Calculated properties

## HfAu2 (I4/mmm)
DFT-r2SCAN results
remark: the magnetic order is undecided
max. atomic moment: 0.09 Bohr magnetons
magnetization: 0.04 T
Fermi-level spin polarization magnitude: 27 %
energy change from FM to the most stable non-FM ordering: 4 meV per magnetic atom

## YCu4P2 (P42/mnm)
DFT-r2SCAN results
formation enthalpy: -0.60 eV atom⁻¹

## AgAlSnSe4 (No. 82)
phonons at Γ and the response to a field (r2SCAN) results
static dielectric constant used in AMSET: 9.6
effective polar optical phonon energy: 22 meV

## Zr4BN (No. 65), (110) face
DFT-r2SCAN results
surface energy γ: 1.85 J/m2

## CuAu-type silver indium sulfide
DFT-HSE06 results
calculated bandgap energy: 1.33 eV
measured: AgInS2 (phase not stated): band gap 1.9 eV (300 K, thermal gap)

## Y6CoBi2 (No. 44)
r2SCAN+rVV10 results
net magnetic moment μ: 0.42 μB per atom

## Ga4SnO8 (No. 12)
DFT-r2SCAN results
r2SCAN-BTE κ_l ∥ a at 300 K: 8.95 W/(m·K)
κ_L along b at 300 K (r2SCAN, phonon BTE): 20.33 W/(m·K)
lattice thermal conductivity along [001] at 300 K obtained by solving the BTE with r2SCAN force constants: 12.04 W/(m·K)
phonon MFP at 50% of cumulative κ_L at 300 K from the Boltzmann transport equation with r2SCAN: 56.4 nm
lattice contribution to the thermal conductivity at 300 K (directional average, single isotope per element, r2SCAN + BTE): 13.99 W/(m·K)
Γ_4ph/Γ_total of heat-carrying phonons at 300 K (r2SCAN, BTE): 5.1 %

## Al2S3 (R-3c), (0001) surface
r2SCAN+rVV10 results
ionization potential (IP): 7.32 eV

## TiSCl (No. 59)
G0W0@r2SCAN results
quasiparticle band narrowing at the Fermi energy (G₀W₀ on top of r²SCAN): 2 %
occupied band width W_occ (G0W0 starting from r²SCAN): 0.91 eV
quasiparticle residue Z_F at the Fermi surface in G₀W₀ starting from r2SCAN: 0.551

## Zr2MoSi2 (No. 127), (111) face
DFT-r2SCAN results
surface energy γ: 2.29 J/m2

## Hf4NiP (No. 124)
DFT-r2SCAN results
shear elastic modulus: 69 GPa
E-modulus: 179 GPa

## CaMg30VO32 (No. 123)
Boltzmann equation in r2SCAN+U results
mean fractional linewidth ⟨Γ/ω⟩ at T = 300 K from the r2SCAN+U phonon Boltzmann equation: 0.80 %

## Sc3Sb2Se (No. 71)
DFT-PBEsol results
bulk modulus B: 77 GPa

## Hf2AlGe3 (Amm2)
DFT-r2SCAN results
bulk modulus B: 117 GPa

## Cu2MgSiSe2S2 (No. 5)
DFT-r2SCAN results
formation enthalpy: -0.74 eV atom⁻¹

## Al2GeS (I-42d)
DFT-r2SCAN results
atomic volume: 21.8 Å³ per atom

## MgZnS2 (P-4m2)
a thermal average over PBEsol's bands (fitted to HSE06's) results
electron conductivity effective mass (HSE06): 0.247 m0

## huntite-type neodymium gallium borate, temperature: 300, mass of: B, mass: 2.0
Boltzmann equation in r2SCAN, with B's mass set to 2 results
relative coherence contribution to the lattice thermal conductivity at 300 K (BTE, r2SCAN, one element's mass changed): 9.63 %
Γ_4ph/Γ_total of heat-carrying phonons at 300 K (r2SCAN, BTE, mass of one element changed): 19.3 %
phonon mean free path at 50% cumulative lattice thermal conductivity at 300 K (BTE, r2SCAN, one element's mass changed): 13.5 nm
κ_L along a at 300 K (BTE, r2SCAN, one element's mass modified): 4.71 W/(m·K)
phonon thermal conductivity along the b axis at T = 300 K from r²SCAN Boltzmann transport calculations with the mass of one atomic species modified: 4.71 W/(m·K)
κ_ph ∥ c (300 K, phonon BTE, DFT-r2SCAN, modified mass for one element): 5.66 W/(m·K)

## langasite-type STGS, (11-20) face
DFT-r2SCAN results
remark: may be polar
surface energy γ: 1.48 J/m2

## HoHBr2 (No. 194)
HSE06+D3 results
remark: 4f levels left out
calculated bandgap energy: 4.59 eV

## chalcopyrite zinc silicon phosphide
HSE06 with spin-orbit coupling where it matters, averaged at 300 K, over all directions results
⟨m_h*⟩ (HSE06): 0.47 m0
measured: hole mass 0.4 m_e

## Cu2BeGeTe4 (No. 82)
DFT-r2SCAN results
shear elastic modulus: 31 GPa
E-modulus: 79 GPa

## MgAgIn14 (P4/mmm)
DFT-r2SCAN results
net magnetic moment μ: 0.00 μB per atom

## MgMnGe2O6 (R3)
r2SCAN+U results
density: 5.28 g cm⁻³
E_compound − E_competing phases: 17 meV per atom

## MgAl2Si2 (No. 164)
DFT-r2SCAN results
transport spin polarization (negative if minority spins dominate): 0.00 %
minimum plasma energy ħω_p over all directions: 1.78 eV
maximum plasma frequency over all directions: 1.94 eV
resistivity × mean free path (ρλ): 67.6 10⁻¹⁶ Ω m²
best-axis resistivity scaling figure of merit ρ_0 × λ: 59.4 10⁻¹⁶ Ω m²
(ρλ)_max (worst axis): 72.6 10⁻¹⁶ Ω m²

## Zn3Se2S (No. 9)
r2SCAN+rVV10 results
bulk modulus B: 72 GPa

## Hg3BeS4 (No. 121)
AMSET (on r2SCAN's bands) results
electron mobility in the photodiode: 226.0 cm2/V·s
photodiode hole mobility μ_h: 13.3 cm2/V·s

## TlLaSe2 (No. 166), (0001) face
DFT-r2SCAN results
surface energy γ: 0.18 J/m2

## Bi17W3O34 (No. 1)
r2SCAN+U+rVV10, with HSE06's ε∞ results
static dielectric constant ε_0: 29.9

## Cu3SiO4 (No. 121)
r2SCAN+U results
net magnetic moment μ: 0.00 μB per atom

## orthorhombic copper zinc germanium sulfide
DD-RSH-CAM with spin-orbit coupling results
offset of the lowest direct gap above the band gap calculated with DD-RSH-CAM: 0.00 eV

## ordered Mg0.75Zn0.25Se (No. 31), temperature: 300
r2SCAN+rVV10 results
lattice thermal conductivity along the most conductive direction at 300 K (BTE, r2SCAN): 12.04 W/(m·K)
lattice contribution to the thermal conductivity at 300 K (directional average, single isotope per element, r2SCAN + BTE): 12.26 W/(m·K)
Γ_4ph/Γ_total of heat-carrying phonons at 300 K (r2SCAN, BTE): 16.5 %
phonon MFP at 50% of cumulative κ_L at 300 K from the Boltzmann transport equation with r2SCAN: 107.4 nm
r2SCAN-BTE κ_l ∥ a at 300 K: 11.54 W/(m·K)
κ_L along b at 300 K (r2SCAN, phonon BTE): 11.28 W/(m·K)